compound	symmetry	case	functional	remark	result	observed
Ga$_{3}$Fe$_{7}$W$_{2}$	Immm, no. 71	-	r2SCAN meta-GGA	-	volume 12.7 Å³/atom	-
Sn$_{2}$Ti$_{3}$B$_{4}$	Immm, no. 71	-	r2SCAN meta-GGA	-	net magnetic moment 0.00 μB/atom	-
MgAs$_{2}$O$_{6}$	P-31m, no. 162	-	HSE06 hybrid DFT	-	volume 9.9 Å³/atom	-
VPt4	I4/m	-	PBEsol, with faces that a learned potential relaxed and DFT didn't	-	formation energy of a 5 nm particle, from slabs that a learned potential relaxed and DFT didn't -0.089 eV per atom	-
Zn$_{3}$Rb$_{2}$O$_{4}$	C2/c, no. 15	-	r2SCAN meta-GGA	-	bulk modulus 64 GPa	-
Zn$_{13}$Sb$_{2}$O$_{16}$F$_{4}$	I-4, no. 82	-	HSE06 hybrid DFT	-	calculated least direct gap 2.77 eV; density 5.91 g/cm³; energy above competing phases 42 meV/atom	-
lithium selenogallate (LiGaSe$_{2}$)	P4$_{1}$2$_{1}$2, no. 92	-	r2SCAN+rVV10	-	formation energy -0.99 eV/atom	-
CoNi9	Cmcm	-	r2SCAN meta-GGA	-	shear modulus 91 GPa; Young's modulus 239 GPa	-
diarsenic trisulfide (As$_{2}$S$_{3}$)	P6$_{3}$cm, no. 185	-	r2SCAN+rVV10	-	density 3.19 g/cm³; energy above competing phases 26 meV/atom; cohesive energy 3.22 eV/atom	As2S3 (orpiment, P21/c): density 3.5 g/cm³ (specific gravity of mineral); As2S3 (phase not stated): cohesive energy 3.32 eV per atom (heats of formation)
Nb4O5	Cmmm	(010) surface	r2SCAN meta-GGA	-	surface energy 0.69 J/m2	-
SnPbCa$_{2}$Te$_{4}$	R-3m, no. 166	-	r2SCAN+rVV10	-	shear modulus 26 GPa; Young's modulus 65 GPa	-
BaLa2MnO5	I4/mcm	(102) surface	PET-MAD, on structures that it relaxed and DFT didn't	on (102), nearest to Mn	barrier to splitting gaseous H2 by a learned potential, which relaxed the structures 0.23 eV	-
Zr3GaN	Cmcm	-	r2SCAN meta-GGA	-	volume 17.2 Å³/atom	-
Os$_{3}$Ru$_{13}$Th$_{2}$La$_{6}$	R-3m, no. 166	-	r2SCAN meta-GGA	-	formation energy -0.18 eV/atom	-
Pt3Te8	R-3	(11-20) surface	r2SCAN meta-GGA	-	work function 4.67 eV	-
Cu$_{23}$O$_{12}$	P222, no. 16	-	r2SCAN+U+rVV10	-	density 6.26 g/cm³; energy above competing phases 33 meV/atom; states at Fermi level 0.16 per eV per atom	-